DFT results

HSE06 hybrid DFT gives TbSeO3F (P21/m, #11) (remark: 4f levels left out) a calculated minimum vertical gap between the valence and conduction bands of 5.60 eV.
Experiment gives TiMgO3 (R-3) a band gap of 3.7 eV (298 K). Experiment gives TiMgO3 (geikielite, R-3) a band gap of 3.7 eV. HSE06 hybrid DFT gives orthorhombic perovskite TiMgO3 a calculated minimum vertical gap between the valence and conduction bands of 3.99 eV and a calculated band gap with SOC of 3.99 eV.
r2SCAN+U gives KTlUCl6 (P-31c) a calculated minimum vertical gap between the valence and conduction bands of 1.88 eV and a calculated band gap with SOC of 1.47 eV.
HSE06 hybrid DFT gives the potassium silver yttrium bromide KAg2YBr6 (R3, #146) a calculated minimum vertical gap between the valence and conduction bands of 3.45 eV and a calculated band gap with SOC of 3.40 eV.